Within hybrid DFT (HSE06), a Si atom (bonded to 1 H at 1.59 Å and 3 Si at 2.34 to 2.35 Å; bonded to the added H; 7.6 Å into the Si from the other interface) at interstitial H (charge +1; 9.0 Å into the Si from the interface) in a stack of Si(111)–SiO2 interface (remark: one small model of the interface) is found to have a ground-state intrinsic atomic orbital charge q_IAO of Si of 0.22 e.
Within hybrid DFT (HSE06), a Si atom (bonded to 3 C at 1.84 to 1.85 Å and 1 F at 1.84 Å; bonded to the added F; 0.9 Å into the 4H-SiC from the interface at the Si face (0001) of 4H-SiC) at an O vacancy with added F (charge +1; 0.9 Å into the amorphous SiO2 from the interface at the Si face (0001) of 4H-SiC) in a stack of SiO2 on the polar faces of 4H-SiC (remark: one small model of the interface) is found to have a ground-state intrinsic atomic orbital charge q_IAO of Si of 1.25 e.
A Si atom (bonded to 1 F at 1.62 Å, 1 O at 1.62 Å and 2 Si at 2.32 to 2.35 Å; bonded to the added F; 1.1 Å into the Si from the interface) at a regular Si-Si bond with added F (charge 0; spin moment 1 μB; 0.9 Å into the Si from the interface) in a stack of Si4O5N2 on Si(001) was studied in hybrid DFT (HSE06) (remark: one small model of the interface; a bond of the stack has broken), where its ground-state intrinsic atomic orbital charge q_IAO of Si equals 1.09 e.
A Si atom (bonded to 1 O at 1.71 Å, 3 N at 1.75 to 1.81 Å and 1 Se at 2.44 Å; bonded to the added Se; 2.0 Å into the amorphous Si3N4 from the interface) at an N dangling bond (backed by two Si) with Se in place of the N (charge -2; 3.7 Å into the amorphous Si3N4 from the interface) in a stack of SiO2/Si3N4 interface was studied in hybrid DFT (HSE06) (remark: one small model of the interface; atoms move off their sites), where its ground-state intrinsic atomic orbital charge q_IAO of Si equals 1.40 e.
A Si atom (bonded to 3 Si at 2.34 to 2.47 Å; 2.1 Å from the defect's centre; 5.2 Å into the Si0.75Ge0.25 from the interface) at a Ge vacancy (charge 0; 6.3 Å into the Si0.75Ge0.25 from the interface) in a stack of SiO2 on Si0.75Ge0.25(001) strained to Si was studied in hybrid DFT (HSE06) (remark: one small model of the interface; the alloy is an ordered stand-in), where its ground-state intrinsic atomic orbital charge q_IAO of Si equals 0.01 e.